Simulation summary

## Mg3Ag6Ga [P21/m]
r²SCAN results
nearest-neighbour Ag–Ga distance: 2.70 Å
nearest-neighbour Mg–Ag distance: 2.78 Å
shortest Ag–Ag distance: 2.82 Å

## Sc₂IrSi₂ [No. 12]
r²SCAN results
average Bader volume of Sc: 11.3 Å^3
average Bader volume of Ir: 24.4 Å^3
average Bader volume of Si: 19.1 Å^3

## Cr₂Ru₅SiB₂ [No. 127]
r²SCAN results
formation energy: -0.4 eV atom⁻¹

## C₈H₁₀Ag₂N₆O₄S [No. 15]
r2SCAN+rVV10 results
nearest-neighbour N–H distance: 1.02 Å
nearest-neighbour C–H distance: 1.08 Å
nearest-neighbour C–N distance: 1.33 Å
nearest-neighbour O–S distance: 1.48 Å
nearest-neighbour Ag–N distance: 2.22 Å

## Ba₂GeN [No. 62]
r2SCAN+rVV10 results
remark: metallic, and in good metals electrons carry most of the heat
B/G: 1.80
longitudinal sound velocity vL: 3.54 km s⁻¹
transverse acoustic velocity: 2.00 km s⁻¹
mean sound speed: 2.22 km s⁻¹
Debye temp.: 219 K
minimum lattice thermal conductivity: 0.46 W/(m·K)

## Tl₂YAcSe₄ [No. 10]
r2SCAN+rVV10 results
splitting of the top two valence bands: 0.70 eV

## KReF₅ [No. 15]
r²SCAN results
distance to the convex hull: 45 meV atom⁻¹
cohesive energy of the solid: 4.38 eV atom⁻¹
crystal density: 4.05 g/cm³
DFT+SOC formation energy: -2.544 eV atom⁻¹

## II-Ni₄Nb₂O₉
r2SCAN+U results
TC: 33 K
mean-field transition temperature TMF: 62 K
paramagnetic Curie–Weiss temperature: -55 K
magnon bandwidth W: 23 meV